DFT results

Pt3Al (space group I4/mcm), W substituting for Pt (site 1 of 2), 1 in 24 / DFT-PBEsol / N(E) within ~0.4 eV of E$_F$ 0.537 states/eV per atom
SrTl$_3$(111) surface (space group #221), 16.9 Å thin film / DFT (r2SCAN) / surface energy per unit area 0.43 J m-2
SnS (space group P4/nmm), (001) surface, 11.8 Å film / hybrid DFT (HSE06) / IP 4.63 eV [lab value: SnS (Pnma): ionisation energy 4.71 eV (single crystal, 300 K, XPS)]
wurtzite-stannite Cu$_2$CdGeS$_4$ (space group #31), Bi substituting for Cd, substitution level 1/4 / DFT-PBEsol / substitution energy 1.97 eV
NbN(110) surface (space group #109), 5.1 Å thin film / DFT (r2SCAN) / E$_{vac}$ − E$_{CBM}$ 2.70 eV
damiaoite (PtIn$_2$), Si substituting for Pt, Si doping level: 25% / DFT (r2SCAN) / unit-cell parameter a 6.441 Å / mean distance between the dopant and its 8 nearest neighbours 2.835 Å / relative variation of the volume per atom 1.735 %
MoVSe$_2$Te$_2$ (space group #187), Sb substituting for vanadium, substitution level 1/4 / r2SCAN+D3(BJ) / N(E) within ~0.4 eV of E$_F$ 0.337 states/eV per atom / spin polarisation of the electronic states near the Fermi level 9.46 % / net magnetic moment of the simulation cell (spin only) 3.525 μB / maximum spin magnetic moment on a single atom 1.389 μB
FePt$_2$(101) surface (space group #139), 13.2 Å thin film / hybrid DFT (HSE06) / N(E) within ~0.2 eV of E$_F$ 0.348 states/eV per atom / spin polarisation of the electronic states near the Fermi level -15.70 % / maximum spin magnetic moment on a single atom 3.718 μB
Ga$_3$N$_2$P (space group #44), Si substituting for P, substitution level 1/5 / DFT (r2SCAN) / unit-cell parameter a 3.235 Å / unit-cell parameter b 10.39 Å / length of lattice vector c 4.944 Å / mean distance between the dopant and its 4 nearest neighbours 2.376 Å / relative variation of the volume per atom -0.430 %
Ca$_2$HfPbO$_6$ (space group #14) / DFT-PBEsol / electron effective mass m* 0.57 mₑ
TiTa$_5$Ni$_2$ (space group #115) / DFT-PBEsol / bulk modulus 208 GPa
PdPt$_3$In$_4$ (space group #229) / DFT (r2SCAN) / N(E) within ~0.4 eV of E$_F$ 0.320 states/eV per atom / PdIn–PtIn mixing energy (Pm$\bar{3}$m endmembers as reference) -6.843 meV atom⁻¹
Zn$_6$S$_5$Se(100) surface (space group #5), 17.2 Å thin film / hybrid DFT (HSE06) / theoretical bandgap energy 3.21 eV
TaFeSi (space group Pnma), (100) surface, 6.1 Å film / DFT-PBEsol / magnetic moment per atom 0.18 μB/atom
Cd$_5$S$_3$SeTe (space group #44) / DFT (r2SCAN) / electron effective mass m* 0.12 mₑ
MnGaGe (space group #129), Al substituting for Ga, substitution level 1/8 / PET-OMat-S (machine-learned potential) / substitution energy -0.25 eV
PtSbAs(100) surface (space group #14), 12.5 Å thin film / hybrid DFT (HSE06) / vacuum work function 4.91 eV
Y$_3$Cu$_2$In$_3$(10$\bar{1}$0) surface (space group #189), 19.4 Å thin film / hybrid DFT (HSE06) / vacuum work function 3.43 eV
Mg$_3$Y$_3$Rh$_2$Zn(10$\bar{1}$0) surface (space group #189), 12.8 Å thin film / DFT (r2SCAN) / nearest-neighbor distance averaged over all atoms 2.757 Å / film thickness t from the outermost nuclear positions 11.62 Å / shortest interatomic distance 2.636 Å
BaCrP$_2$O$_7$ (space group #2), Au substituting for Cr, substitution level 1/4 / hybrid DFT (HSE06) / unit-cell parameter a 5.439 Å / unit-cell parameter b 7.341 Å / length of lattice vector c 7.633 Å / mean distance between the dopant and its 4 nearest neighbours 2.391 Å / relative variation of the volume per atom 0.032 %
Mn4AuC2As (space group P-6m2), (11-20) surface, 7.4 Å film / HSE12s / magnetic moment per atom 1.86 μB/atom
La4Sc (space group I4/mmm), (101) surface, 10.7 Å film / DFT-PBEsol / N(E) within ~0.2 eV of E$_F$ 1.681 states/eV per atom
Nb$_5$Ru$_6$Pd(001) surface (space group #71), 12.7 Å thin film / r2SCAN+SOC / vacuum work function 4.60 eV
FrGaP (space group Immm), neutral Ga-on-P antisite, 30-atom cell / BEEF-vdW / N(E) within ~0.4 eV of E$_F$ 0.248 states/eV per atom
ZrSn$_3$S$_5$Se$_3$ (space group #156), neutral S vacancy (site 4 of 5), pure-element reservoirs, 36-atom supercell / rVV10 / formation enthalpy 1.20 eV
Y$_5$AgCu$_2$ (space group #140), neutral interstitial Cu, pure-element reservoirs, 32-atom supercell / DFT (LDA) (remark: doubtful: it includes the strain energy of another functional's geometry) / formation enthalpy -0.18 eV
V$_4$W$_3$Cr(110) surface (space group #123), 4.3 Å thin film / r2SCAN+rVV10 / N(E) within ~0.2 eV of E$_F$ 1.488 states/eV per atom
TiW$_5$AlCu (space group #25) / SevenNet-0 (machine-learned potential) / atomic volume 15.2 A^3/atom
IrCo, (010) film, about 8 Å thick ({0001} on the underlying hexagonal axes), with Ni for the outermost Co / hybrid DFT (HSE06) (remark: doubtful) / vacuum work function 4.90 eV
AlBN$_2$ (space group #156) / HSE06@PBE / theoretical widest band gap in the vicinity of the Fermi level 5.634 eV / theoretical gap between the highest occupied and lowest unoccupied levels 5.634 eV
MgZn$_2$Al$_2$(100) surface (space group #139), 11.6 Å thin film / hybrid DFT (HSE06) (remark: doubtful) / N(E) within ~0.2 eV of E$_F$ 0.333 states/eV per atom
Al$_2$B$_2$N$_3$As (space group #8) / optB88-vdW / N(E) within ~0.2 eV of E$_F$ 0.117 states/eV per atom